DFT results

Compound & System & Method & Remark & Electronic dielectric constant along a & ε∞ along b & c-axis electronic dielectric constant \\
\hline
V-substituted anatase TiO₂ with 4 of the Ti atoms replaced and 1 removed in every 16 formula units & lowest arrangement found, stress-free, space group C2, the ideal anatase cell's axes a ≤ b & PBEsol on r²SCAN+rVV10 geometries & this method missed its lab check & 6.84 & 6.84 & 6.26 \\
Sb-doped rutile TiO₂ (4 Sb on Ti sites and 1 Ti vacancy per 16 formula units) & lowest arrangement found, stress-free, space group C2/m, the ideal rutile cell's axes a ≤ b & DFT-LDA & the same calculation in PBEsol on the r2SCAN+rVV10 structure missed its lab check; the rutile cell can't hold a distortion that may lower it & 5.79 & 5.85 & 6.89 \\
rock-salt MgO with 2 Ti for Mg and 2 Mg vacancies in 16 formula units & lowest arrangement found, stress-free, space group C2/m, pseudocubic axes a ≤ b ≤ c & PBEsol on r²SCAN+rVV10 geometries & this method missed its lab check & 3.76 & 3.70 & 3.62 \\
(Ca, Hf) co-substituted perovskite SrTiO₃ (1 Ca on Sr sites and 1 Hf on Ti sites per 8 formula units) & one quasi-random cell, stress-free, space group P1, pseudocubic axes a ≤ b ≤ c & DFT (PBEsol) & the same calculation in PBEsol on the r2SCAN+rVV10 structure missed its lab check & 5.76 & 5.83 & 5.72 \\
Ca-deficient perovskite CaTiO₃ with 1 Ca-site vacancy and 2 Ca-site Gd per 8 f.u. & lowest arrangement found, stress-free, space group Pm, pseudocubic axes a ≤ b ≤ c & DFT-LDA & the same calculation in PBEsol on the r2SCAN+rVV10 structure missed its lab check & 6.22 & 6.08 & 6.20 \\
Ba₄Hf₃O₁₀ (Ruddlesden-Popper) & (001) film at -2% biaxial strain, space group Cmce, the ideal Ruddlesden-Popper cell's axes a ≤ b & DFT-LDA & the same calculation in PBEsol on the r2SCAN+rVV10 structure missed its lab check & 4.61 & 4.61 & 4.66 \\
Y-doped anatase TiO₂ with 1 Y on the Ti sublattice and 1 Li at interstitial sites per 16 f.u. & lowest arrangement found, stress-free, space group P1, the ideal anatase cell's axes a ≤ b & DFT (PBEsol) & the same calculation in PBEsol on the r2SCAN+rVV10 structure missed its lab check & 6.45 & 6.40 & 5.94 \\
(In, F) co-substituted perovskite BaTiO₃ (1 In on Ti sites and 1 F on O sites per 8 formula units) & lowest arrangement found, stress-free, space group P1, pseudocubic axes a ≤ b ≤ c & PBEsol on r²SCAN+rVV10 geometries & this method missed its lab check & 5.59 & 5.46 & 5.32 \\
(Y, Al) co-substituted perovskite BaTiO₃ (2 Y on Ba sites and 2 Al on Ti sites per 8 formula units) & one quasi-random cell, stress-free, space group Cm, pseudocubic axes a ≤ b ≤ c & DFT (PBEsol) & the same calculation in PBEsol on the r2SCAN+rVV10 structure missed its lab check; its symmetry isn't settled & 5.75 & 5.75 & 5.45 \\
rock-salt CaO supercell with 4 of its 16 Ca atoms replaced by Sr & one quasi-random cell, stress-free, space group Fmm2, pseudocubic axes a ≤ b ≤ c & DFT-LDA & the same calculation in PBEsol on the r2SCAN+rVV10 structure missed its lab check & 3.89 & 3.89 & 3.89 \\
rock-salt MgO with 2 Li in place of Mg and 2 F in place of O in a 16 f.u. cell & lowest arrangement found, stress-free, space group Fmmm, pseudocubic axes a ≤ b ≤ c & DFT (PBEsol) & the same calculation in PBEsol on the r2SCAN+rVV10 structure missed its lab check & 3.03 & 3.04 & 3.04 \\
perovskite SrZrO₃ with 1 Y substituting for Zr and 1 H interstitial per 8 formula units & lowest arrangement found, stress-free, space group P1, pseudocubic axes a ≤ b ≤ c & DFT-LDA & the same calculation in PBEsol on the r2SCAN+rVV10 structure missed its lab check & 4.56 & 4.47 & 4.58 \\
a (101) superlattice of rutile TiO2 and GeO2 & 2 and 2 cation planes in turn, stress-free, space group P21/c, the ideal rutile cell's axes & PBEsol on r²SCAN+rVV10 geometries & this method missed its lab check & 5.56 & 5.70 & 6.30 \\
NaCl-type MgO supercell (16 f.u.) with 1 Nb and 3 Li substituting for Mg & lowest arrangement found, stress-free, space group Fmm2, pseudocubic axes a ≤ b ≤ c & DFT (PBEsol) & the same calculation in PBEsol on the r2SCAN+rVV10 structure missed its lab check & 3.49 & 3.49 & 3.49 \\
perovskite SrZrO3 with 2 Ga for Zr and 1 O vacancy in 8 formula units & lowest arrangement found, stress-free, space group Amm2, pseudocubic axes a ≤ b ≤ c & DFT-LDA & the same calculation in PBEsol on the r2SCAN+rVV10 structure missed its lab check; its symmetry isn't settled & 4.56 & 4.56 & 4.45 \\
perovskite SrTiO3 with 1 Ca for Sr and 1 Zr for Ti in 8 formula units & one quasi-random cell, stress-free, space group P1, pseudocubic axes a ≤ b ≤ c & DFT (PBEsol) & the same calculation in PBEsol on the r2SCAN+rVV10 structure missed its lab check & 5.77 & 5.83 & 5.72 \\
(Sc_Mg)_2(V_Mg)_1 in rock-salt MgO, 16-f.u. cell & lowest arrangement found, stress-free, space group Fmm2, pseudocubic axes a ≤ b ≤ c & DFT (PBEsol) & the same calculation in PBEsol on the r2SCAN+rVV10 structure missed its lab check & 3.43 & 3.43 & 3.43 \\
(Al_Mg)_2(V_Mg)_1 in rock-salt MgO, 16-f.u. cell & lowest arrangement found, stress-free, space group I4/mmm, pseudocubic axes a ≤ b ≤ c & DFT (PBEsol) & the same calculation in PBEsol on the r2SCAN+rVV10 structure missed its lab check & 3.16 & 3.14 & 3.14 \\
Sr-deficient perovskite SrHfO₃ with 1 Sr-site vacancy and 2 Sr-site Nd per 8 f.u. & lowest arrangement found, stress-free, space group Pm, pseudocubic axes a ≤ b ≤ c & DFT-LDA & the same calculation in PBEsol on the r2SCAN+rVV10 structure missed its lab check & 4.46 & 4.47 & 4.55 \\
Zn-doped anatase TiO₂ with 1 Zn on the Ti sublattice and 2 H at interstitial sites per 16 f.u. & lowest arrangement found, stress-free, space group P1, the ideal anatase cell's axes a ≤ b & PBEsol on r²SCAN+rVV10 geometries & this method missed its lab check & 6.59 & 6.62 & 5.93 \\